DFT results

Calculations on Zr4PaGdO12 [C2/m] with HSE06 yield a calculated band gap of 4.65 eV.

With r2SCAN, we obtain for Zn3(BO3)2 [P-1] a calculated band gap of 3.31 eV.

With r2SCAN+rVV10, we obtain for Cs8K4LiAg5BiTa5Te24 [F222] a calculated band gap of 0.65 eV.

With r2SCAN+D4, we obtain for TaS5 [P21/m] a calculated band gap of 0.00 eV.

With HSE06, we obtain for KGaSe2 [C2/c] a calculated band gap of 2.96 eV.

With r2SCAN+U, we obtain for FeGaAs2O8 [P3221] a calculated band gap of 3.27 eV.

Calculations on BeSi30N40 [Pm] with HSE06 yield a calculated band gap of 4.03 eV.

Calculations on Er2La4O9 [C2/m] with HSEsol (remark: 4f levels left out) yield a calculated band gap of 4.82 eV.

Calculations on Bi2(TeO3)2IBr [P21/c] with HSE06 yield a calculated band gap of 3.50 eV.

Calculations on Ba3Ge2Si2Se [I4cm] with r2SCAN yield a calculated band gap of 0.84 eV.

With HSE06, we obtain for Sb2O3 [R-3c] a calculated band gap of 3.40 eV. Experimentally, Sb2O3 (senarmontite, Fd-3m) has a band gap of 4.2 eV.

Calculations on Li7CuGa8S16 [P-4] with HSE06 yield a calculated band gap of 3.49 eV.

Calculations on NiMg2N2 [R-3m] with HSE06 yield a calculated band gap of 3.02 eV.

With HSE06, we obtain for Hg3SeS2 [Cc] a calculated band gap of 0.17 eV.

With r2SCAN+rVV10, we obtain for CsSc12Si2Te12 [P21/m] a calculated band gap of 0.00 eV.

Calculations on V3Ba6SbO16 [R3m] with r2SCAN yield a calculated band gap of 4.25 eV.

Calculations on C15 Ir2Th with r2SCAN yield a calculated band gap of 0.00 eV. Measurements on Ir2Th (Fd-3m) find a band gap of 0 eV (a metal, no gap).

Calculations on SnHgAg2Se2S2 [C2] with G0W0 with spin-orbit coupling yield a calculated band gap of 0.54 eV.

Calculations on Ge11Si5O32 [Cmmm] with HSE06 yield a calculated band gap of 4.64 eV.

With HSE06, we obtain for ZrAlF7 [P21/c] a calculated band gap of 8.11 eV.

Calculations on SnZnN2 [P31m] with HSE06 yield a calculated band gap of 0.72 eV.

With r2SCAN, we obtain for Mo6NaSb2 [I4/mmm] a calculated band gap of 0.00 eV.

With r2SCAN, we obtain for Ir5Nb3 [P4/mmm] a calculated band gap of 0.00 eV.

With r2SCAN, we obtain for AuPd2Ni3 [P-1] a calculated band gap of 0.00 eV.